DFT results

Formula	Symmetry	Case	Theory	Remark	Dopant solution energy [eV]	Dopant solution enthalpy ΔH_sol at the solid solubility limit [eV]	ΔV per solute atom [Å3]	Vacancy–solute binding energy Eb [eV]
iron hafnium nitride (FeHf₁₅N₈)	Imm2	dilute solid solution of iron	r²SCAN	with the Fe on N	2.05	2.37	13.1	-0.36
yttrium tantalum silicide (Y₁₅TaSi₁₆)	Cmm2	dilute solid solution of tantalum	r²SCAN	-	0.33	1.41	-17.3	0.18
tungsten iron boride (W₁₅FeB₁₆)	C2	dilute solid solution of iron	r²SCAN	-	0.00	0.44	-2.8	-0.20
AsNi₇Si₁₆	Fm-3m	dilute solid solution of arsenic	r²SCAN	with the As on Si	0.81	0.96	6.1	0.26